{"compound": "Ba5Ag2Sn", "space_group": "Fmmm", "method": "GGA-PBEsol", "density of states within about 0.4 eV of the Fermi energy [states/eV per atom]": 0.959}
{"compound": "Sc4RuCu2Ga", "space_group": "R-3m", "method": "HSE", "density of states within about 0.4 eV of the Fermi energy [states/eV per atom]": 0.456}
{"compound": "Hf3GeN2", "space_group": "P6_3/mmc", "method": "GGA-PBEsol", "density of states within about 0.4 eV of the Fermi energy [states/eV per atom]": 0.304}
{"compound": "GdNiO3", "space_group": "R-3c", "method": "r²SCAN", "remark": "doubtful", "density of states within about 0.4 eV of the Fermi energy [states/eV per atom]": 0.112}
{"compound": "Ni2HfGe2", "space_group": "P4/nmm", "method": "r²SCAN", "density of states within about 0.4 eV of the Fermi energy [states/eV per atom]": 0.431}
{"compound": "ordered ScHf0.5Zr2Ti0.5", "space_group": "P4/mmm", "system": "neutral Ti on the Sc site (next to 4 Ti and 8 Zr), 32 atoms/cell", "method": "HSE", "density of states within about 0.4 eV of the Fermi energy [states/eV per atom]": 1.111}
{"compound": "1T-NbSe2", "method": "r²SCAN", "density of states within about 0.4 eV of the Fermi energy [states/eV per atom]": 0.529}
{"compound": "Rh2ZnB", "space_group": "P2_1/m", "system": "neutral Zn vacancy defect, 32 atoms/cell", "method": "SOGGA11", "density of states within about 0.4 eV of the Fermi energy [states/eV per atom]": 0.445}
{"compound": "Ti4GaN2", "space_group": "Cmcm", "system": "O replacing N, with 25% oxygen", "method": "OFR2", "density of states within about 0.4 eV of the Fermi energy [states/eV per atom]": 0.510}
{"compound": "Y2AgGe2", "space_group": "P4/mbm", "system": "Si replacing Ge, substituted fraction x = 1/12", "method": "HISS", "density of states within about 0.4 eV of the Fermi energy [states/eV per atom]": 0.325}
{"compound": "ordered Mg2.5Zn6.5Pt10Sn", "space_group": "C2/m", "system": "middle dopant pair", "method": "HSE", "density of states within about 0.4 eV of the Fermi energy [states/eV per atom]": 0.182}
{"compound": "CoNi2Cu", "space_group": "P4/mmm", "method": "SOGGA", "density of states within about 0.4 eV of the Fermi energy [states/eV per atom]": 1.013, "degree of spin polarisation around EF [%]": -56.53, "largest single-site spin moment (m_max) [μ_B]": 1.691}
{"compound": "C15 NbCo2", "space_group": "Fd-3m", "system": "Ir substituting for Nb, 1 in 8", "method": "OFR2", "density of states within about 0.4 eV of the Fermi energy [states/eV per atom]": 1.389, "degree of spin polarisation around EF [%]": -15.72}
{"compound": "Pd2InSb", "space_group": "P-6m2", "system": "Mg substituting for In, 1 in 8", "method": "HSE", "density of states within about 0.4 eV of the Fermi energy [states/eV per atom]": 0.395}
{"compound": "TiMo3Te8", "space_group": "Pmm2", "system": "neutral Mo vacancy defect (site 2 of 3), 24 atoms/cell", "method": "DFT-LDA", "density of states within about 0.4 eV of the Fermi energy [states/eV per atom]": 0.749}
{"compound": "HfTi4N", "space_group": "P-1", "method": "GGA-PBEsol", "density of states within about 0.4 eV of the Fermi energy [states/eV per atom]": 0.939}
{"compound": "VPt2Pd", "space_group": "P4/mmm", "method": "HSE", "density of states within about 0.4 eV of the Fermi energy [states/eV per atom]": 0.522, "degree of spin polarisation around EF [%]": 27.42, "largest single-site spin moment (m_max) [μ_B]": 1.962}
{"compound": "Ti4Mo4C3N5", "space_group": "P3m1", "system": "B replacing N (site 3 of 5), with 6.67% boron", "method": "MS1", "density of states within about 0.4 eV of the Fermi energy [states/eV per atom]": 0.489}
{"compound": "C14 NbMn2", "system": "neutral Mn vacancy defect (site 2 of 2), 36 atoms/cell", "method": "DFT-LDA", "density of states within about 0.4 eV of the Fermi energy [states/eV per atom]": 1.432}
{"compound": "ordered ZrW0.5Mo0.5C2", "space_group": "P2/m", "system": "neutral Zr on the Mo site, 32 atoms/cell", "method": "SOGGA", "density of states within about 0.4 eV of the Fermi energy [states/eV per atom]": 0.314}
{"compound": "PtBi2", "space_group": "P-3m1", "system": "Sb replacing Bi, with 16.7% antimony", "method": "GGA-PBEsol", "density of states within about 0.4 eV of the Fermi energy [states/eV per atom]": 0.558}
{"compound": "V2CrMn", "space_group": "P4/mmm", "system": "Mo substituting for Cr, 1 in 8", "method": "GGA-PBEsol", "density of states within about 0.4 eV of the Fermi energy [states/eV per atom]": 0.639}
{"compound": "CaPd7", "space_group": "Fm-3m", "system": "neutral Pd vacancy defect (next to 12 Pd), 32 atoms/cell", "method": "BEEF-vdW", "density of states within about 0.4 eV of the Fermi energy [states/eV per atom]": 1.220}
{"compound": "tetragonal GeP", "method": "r²SCAN", "density of states within about 0.4 eV of the Fermi energy [states/eV per atom]": 0.235}